Mo_i in zinc-blende GaAs (F-43m) (net spin 2 μB at charge +2 and 1 μB at charge +1) was studied in HISS (remark: such values missed their lab check), where its emission FWHM at 0 K for electron capture in charge state +2 equals 0.12 eV and its FWHM at 0 K of the luminescence from hole capture by a centre of charge +1 equals 0.13 eV. Cr_Si in 3C-SiC (F-43m) (net spin 1 μB at charge +1 and 2 μB at charge 0) was studied in HISS (remark: such values missed their lab check), where its emission FWHM at 0 K for electron capture in charge state +1 equals 0.44 eV. Within DD-r²SCAN, a vacancy of O next to a vacancy of O in HfZrO4 (Pc) (on the O site with 2 Hf + 1 Zr neighbours at a mean 2.11 Å and the O site with 2 Hf + 2 Zr neighbours at a mean 2.19 Å, net spin 1 μB at charge -1 and 0 μB at charge -2, in a metastable form at charge -1) (remark: one charge is never the lowest (negative U); the host also self-traps holes; such values missed their lab check) is found to have a FWHM at 0 K of the luminescence from hole capture by a centre of charge -2 of 0.39 eV. Within hybrid DFT (HSE06), Ni on Ti's site in rutile TiO2 (P42/mnm) (net spin 1 μB at charge -1 and 2 μB at charge -2) (remark: depends on the cell's size; such values missed their lab check) is found to have an emission FWHM at 0 K for electron capture in charge state -1 of 0.56 eV. W_C in cubic diamond (C) (net spin 0 μB at charge +2 and 1 μB at charge +1) was studied in DD-r²SCAN (remark: such values missed their lab check), where its emission FWHM at 0 K for electron capture in charge state +2 equals 0.17 eV. Lu_Hf-V_O in monoclinic HfO2 (P21/c) (on the O site with 3 Hf neighbours at a mean 2.08 Å, net spin 1 μB at charge 0 and 0 μB at charge -1) was studied in hybrid DFT (HSE06) (remark: the host also self-traps holes; such values missed their lab check), where its FWHM at 0 K of the luminescence from hole capture by a centre of charge -1 equals 0.48 eV. Ir_Ga in beta-Ga2O3 (C2/m) (on the Ga site with 6 O neighbours at a mean 2.00 Å, net spin 2 μB at charge +2 and 1 μB at charge +1) was studied in DD-r²SCAN (remark: the host also self-traps holes; such values missed their lab check), where its FWHM at 0 K of the luminescence from hole capture by a centre of charge +1 equals 0.51 eV. Within DD-r²SCAN, Mo_Ti in tetragonal SrTiO3 (I4/mcm) (net spin 0 μB at charge +2 and 1 μB at charge +1) (remark: depends on the cell's size; may include a distortion of the host itself; such values missed their lab check) is found to have a FWHM at 0 K of the luminescence from hole capture by a centre of charge +1 of 0.54 eV. Fe_Al in wurtzite AlN (P63mc) (net spin 4 μB at charge +1 and 5 μB at charge 0) was studied in DD-r²SCAN (remark: such values missed their lab check), where its emission FWHM at 0 K for electron capture in charge state +1 equals 0.54 eV. Within DD-r²SCAN, Cu_Y in cubic Y2O3 (Ia-3) (on the Y site with 6 O neighbours at a mean 2.28 Å, net spin 2 μB at charge 0 and 1 μB at charge -1, in a metastable form at charge -1) (remark: the host also self-traps holes; such values missed their lab check) is found to have a FWHM at 0 K of the luminescence from hole capture by a centre of charge -1 of 0.48 eV. Ge_Si-V_O in alpha-quartz SiO2 (P3221) (net spin 1 μB at charge +1 and 0 μB at charge 0, in a metastable form at charge 0) was studied in DFT (r2SCAN) (remark: one charge is never the lowest (negative U); such values missed their lab check), where its emission FWHM at 0 K for electron capture in charge state +1 equals 0.65 eV and its FWHM at 0 K of the luminescence from hole capture by a centre of charge 0 equals 0.60 eV. Hf on Ga's site in zinc-blende GaP (F-43m) (net spin 0 μB at charge +1 and 1 μB at charge 0) was studied in hybrid DFT (HSE06) (remark: such values missed their lab check), where its emission FWHM at 0 K for electron capture in charge state +1 equals 0.12 eV and its FWHM at 0 K of the luminescence from hole capture by a centre of charge 0 equals 0.12 eV. Within DD-r²SCAN, B_Si-Si_N in β-Si3N4 (P63/m) (on the N site with 3 Si neighbours at a mean 1.74 Å, net spin 1 μB at charge -1 and 0 μB at charge -2, in a metastable form at charge -1) (remark: one charge is never the lowest (negative U); the same atoms are lower as another defect; such values missed their lab check) is found to have an emission FWHM at 0 K for electron capture in charge state -1 of 0.51 eV and a FWHM at 0 K of the luminescence from hole capture by a centre of charge -2 of 0.52 eV. In on Ga's site next to a vacancy of Ga in wurtzite GaN (P63mc) (net spin 3 μB at charge 0 and 2 μB at charge -1) was studied in hybrid DFT (HSE06) (remark: the spin is unsure; such values missed their lab check), where its FWHM at 0 K of the luminescence from hole capture by a centre of charge -1 equals 0.34 eV. Within DFT (r2SCAN), Zn on B's site in zinc-blende BN (net spin 1 μB at charge 0 and 0 μB at charge -1) (remark: such values missed their lab check) is found to have an emission FWHM at 0 K for electron capture in charge state 0 of 0.47 eV. Within DFT (r2SCAN), Mg_Ge in α-quartz GeO2 (net spin 1 μB at charge -1 and 0 μB at charge -2) (remark: such values missed their lab check) is found to have an emission FWHM at 0 K for electron capture in charge state -1 of 0.50 eV and a FWHM at 0 K of the luminescence from hole capture by a centre of charge -2 of 0.41 eV.